Computed values

When the gas-phase protolysis Ti(CH3)(NH2)Cp2 + NH3 → Ti(NH2)2Cp2 + CH4 is calculated with ωB97M-V//ωB97X-D3(BJ) (remark: this method missed its lab check on activation energies), the enthalpy barrier at 298 K with respect to the free reactants on the singlet potential energy surface is 155.7 kJ/mol.
When the gas-phase protolysis SiBr4 + PH3 → PH2SiBr3 + HBr is calculated with ωB97M-V//ωB97X-D3(BJ) (remark: this method missed its lab check on activation energies), the enthalpy barrier at 298 K with respect to the free reactants on the singlet potential energy surface is 154.9 kJ/mol.
When the gas-phase protolysis Al(C2H5)2Cl + HCl → Al(C2H5)Cl2 + C2H6 is calculated with CCSD(T)//ωB97X-D3(BJ) (remark: the same calculation in ωB97M-V missed its lab check on activation energies), the enthalpy barrier at 298 K with respect to the free reactants on the singlet potential energy surface is 5.7 kJ/mol.
We ran PW6B95-D3(BJ)//ωB97X-D3(BJ) on gas-phase ligand exchange between ReF6 and SiH(CH3)3 to form ReHF5 and SiF(CH3)3 (remark: not checked against measurements; part of the path wasn't followed, so the barrier may be higher; strong spin-orbit coupling is left out) and found that its activation enthalpy at 298 K relative to the separated reactants on the doublet surface is 27.6 kJ/mol.
When gas-phase ligand exchange between SiHCl2CH2CH3 and Zn(C2H5)2 to form SiHCl(CH2CH3)2 and Zn(C2H5)Cl is calculated with ωB97M-V//ωB97X-D3(BJ) (remark: not checked against measurements), the enthalpy barrier at 298 K with respect to the free reactants on the singlet potential energy surface is 85.9 kJ/mol.
When gas-phase ligand exchange between CoCl2 and Si2H6 to form CoHCl and SiH3SiH2Cl is calculated with PBE0-D3(BJ)//ωB97X-D3(BJ) (remark: not checked against measurements; the saddle lies below the separated products), the 298 K activation enthalpy along the spin-quartet route from the free reactants is 36.9 kJ/mol.
When the protonolysis reaction Zn(C2H5)2 + (CH3)3CNH2 → Zn((CH3)3CNH)(C2H5) + C2H6 in the gas phase is calculated with PBE0-D3(BJ)//ωB97X-D3(BJ) (remark: the same calculation in ωB97M-V missed its lab check on activation energies), the enthalpy barrier at 298 K with respect to the free reactants on the singlet potential energy surface is 79.1 kJ/mol.
When the Pt(CH2)(CH3)(CO)2 + OH abstraction channel of the gas-phase O + Pt(CH3)2(CO)2 reaction is calculated with PBE0-D3(BJ)//ωB97X-D3(BJ) (remark: the same calculation in ωB97M-V missed its lab check on activation energies), the transition-state enthalpy relative to the separated reactants at 298 K for the triplet pathway is -11.0 kJ/mol.